Computed values

Crystal  System  Method  Remark  Result
gaseous SnClI  name: chloroiodotin  CCSD(T)//ωB97X-D3(BJ)  not checked against measurements; probably a little low, as the bonds to iodine come out too short  vertical electron affinity 1.50 eV; anion vertical detachment energy 1.83 eV
gaseous LaF3  name: lanthanum trifluoride  ωB97M-V//ωB97X-D3(BJ)  not checked against measurements  vertical electron affinity 0.63 eV; adiabatic electron affinity 0.70 eV; anion vertical detachment energy 0.91 eV
gaseous InH2I  name: dihydridoiodoindium  ωB97M-V//ωB97X-D3(BJ)  not checked against measurements; probably a little low, as the bonds to iodine come out too short  vertical electron affinity 0.51 eV; anion vertical detachment energy 2.01 eV
gaseous MoClI  name: chloroiodomolybdenum  r2SCAN-D4//ωB97X-D3(BJ)  not checked against measurements; probably a little low, as the bonds to iodine come out too short  vertical electron affinity 1.91 eV; anion vertical detachment energy 2.75 eV
gaseous VO2(OH)  name: hydroxodioxovanadium  r2SCAN-D4//ωB97X-D3(BJ)  not checked against measurements  vertical electron affinity 1.98 eV; adiabatic electron affinity 2.32 eV
gaseous IrI2  name: iridium diiodide  B2GP-PLYP-D3(BJ)//ωB97X-D3(BJ)  not checked against measurements; probably a little low, as the bonds to iodine come out too short  vertical electron affinity 3.14 eV; anion vertical detachment energy 3.32 eV
gaseous VBr  name: vanadium monobromide  r2SCAN-D4//ωB97X-D3(BJ)  not checked against measurements  vertical electron affinity 0.89 eV
gaseous AuCl  name: gold monochloride  r2SCAN-D4//ωB97X-D3(BJ)  not checked against measurements  vertical electron affinity 2.18 eV; adiabatic electron affinity 2.27 eV; anion vertical detachment energy 2.54 eV
gaseous RhOBr  name: bromooxorhodium  B2GP-PLYP-D3(BJ)//ωB97X-D3(BJ)  not checked against measurements; spin-contaminated  vertical electron affinity 2.29 eV
gaseous AuI2  name: gold diiodide  PBE0-D3(BJ)//ωB97X-D3(BJ)  not checked against measurements; includes a large, rough spin-orbit shift; probably a little low, as the bonds to iodine come out too short  vertical electron affinity 3.79 eV; anion vertical detachment energy 3.91 eV
gaseous SiClBr  name: bromochlorosilylene  CCSD(T)//ωB97X-D3(BJ)  not checked against measurements  vertical electron affinity 1.04 eV; adiabatic electron affinity 1.32 eV; anion vertical detachment energy 1.53 eV
gaseous HfCl  name: hafnium monochloride  ωB97M-V//ωB97X-D3(BJ)  not checked against measurements; not a one-electron transition, so may not be a spectrum's first strong band  vertical electron affinity 0.30 eV
gaseous W(PH3)  name: (phosphine)tungsten  B2GP-PLYP-D3(BJ)//ωB97X-D3(BJ)  not checked against measurements; a ground state's spin is unsure; the neutral has a lower form  vertical electron affinity 0.25 eV; adiabatic electron affinity (the anion is rearranged) 2.09 eV
gaseous CuCl(OH2)  name: aquachlorocopper  r2SCAN-D4//ωB97X-D3(BJ)  not checked against measurements  vertical electron affinity 0.58 eV; adiabatic electron affinity (the anion is in loosely held pieces) 0.68 eV; anion vertical detachment energy (the anion is in loosely held pieces) 2.16 eV
gaseous Rh(PF3)  name: (trifluorophosphine)rhodium  ωB97M-V//ωB97X-D3(BJ)  not checked against measurements; unsure, as CCSD(T) disagrees  vertical electron affinity 0.82 eV; adiabatic electron affinity 1.11 eV; anion vertical detachment energy 1.45 eV
gaseous BCl2(OH2)  name: aquadichloroboron  ωB97M-V//ωB97X-D3(BJ)  not checked against measurements; spin-contaminated  vertical electron affinity 0.13 eV
gaseous TiCl(NMe2)  name: chloro(dimethylamido)titanium  B2GP-PLYP-D3(BJ)//ωB97X-D3(BJ)  not checked against measurements; spin-contaminated  vertical electron affinity 0.40 eV
gaseous GeBrI2  name: bromodiiodogermyl radical  PBE0-D3(BJ)//ωB97X-D3(BJ)  not checked against measurements; probably a little low, as the bonds to iodine come out too short  vertical electron affinity 2.92 eV; anion vertical detachment energy 3.99 eV
gaseous RhBr3  name: rhodium tribromide  CCSD(T)//ωB97X-D3(BJ)  not checked against measurements; a ground state's spin is unsure; spin-contaminated  vertical electron affinity 2.93 eV
gaseous RhI  name: rhodium monoiodide  r2SCAN-D4//ωB97X-D3(BJ)  not checked against measurements; probably a little low, as the bonds to iodine come out too short  vertical electron affinity 1.67 eV; anion vertical detachment energy 1.66 eV
gaseous TaI3  name: tantalum triiodide  B2GP-PLYP-D3(BJ)//ωB97X-D3(BJ)  not checked against measurements; a ground state's spin is unsure; probably a little low, as the bonds to iodine come out too short  vertical electron affinity 1.61 eV
gaseous MoEtCl  name: chloro(ethyl)molybdenum  CCSD(T)//ωB97X-D3(BJ)  not checked against measurements; spin-contaminated  vertical electron affinity 0.68 eV
gaseous VOBr2  name: dibromooxovanadium  ωB97M-V//ωB97X-D3(BJ)  not checked against measurements  vertical electron affinity 2.81 eV; adiabatic electron affinity 3.14 eV
gaseous TiI2  name: titanium diiodide  CCSD(T)//ωB97X-D3(BJ)  not checked against measurements; probably a little low, as the bonds to iodine come out too short  vertical electron affinity 1.34 eV
gaseous InFI2  name: fluorodiiodoindium  r2SCAN-D4//ωB97X-D3(BJ)  not checked against measurements; probably a little low, as the bonds to iodine come out too short  vertical electron affinity 1.27 eV; anion vertical detachment energy 3.19 eV
gaseous MoCl3(NEtMe)  name: trichloro(ethylmethylamido)molybdenum  B2GP-PLYP-D3(BJ)//ωB97X-D3(BJ)  not checked against measurements  vertical electron affinity 1.23 eV; adiabatic electron affinity 1.97 eV; anion vertical detachment energy 2.89 eV
gaseous Mo(MeCp)  name: (methylcyclopentadienyl)molybdenum  ωB97M-V//ωB97X-D3(BJ)  not checked against measurements  vertical electron affinity 0.75 eV; adiabatic electron affinity 0.94 eV; anion vertical detachment energy 0.98 eV
gaseous CuClBr  name: bromochlorocopper  ωB97M-V//ωB97X-D3(BJ)  not checked against measurements; the double hybrid and the other functionals disagree  vertical electron affinity 4.15 eV; adiabatic electron affinity 4.20 eV; anion vertical detachment energy 4.34 eV
gaseous Si2Br6  name: hexabromodisilane  B2GP-PLYP-D3(BJ)//ωB97X-D3(BJ)  not checked against measurements  vertical electron affinity 0.16 eV; adiabatic electron affinity 1.46 eV; anion vertical detachment energy 2.76 eV
gaseous Si(SiCl3)Cl  name: chloro(trichlorosilyl)silicon  r2SCAN-D4//ωB97X-D3(BJ)  not checked against measurements  vertical electron affinity 2.12 eV; adiabatic electron affinity 2.52 eV; anion vertical detachment energy 2.79 eV
gaseous ZrCl3I  name: trichloroiodozirconium  ωB97M-V//ωB97X-D3(BJ)  not checked against measurements; probably a little low, as the bonds to iodine come out too short  vertical electron affinity 1.37 eV; anion vertical detachment energy 2.31 eV
gaseous WI3  name: tungsten triiodide  ωB97M-V//ωB97X-D3(BJ)  not checked against measurements; probably a little low, as the bonds to iodine come out too short  vertical electron affinity 2.07 eV; anion vertical detachment energy 2.80 eV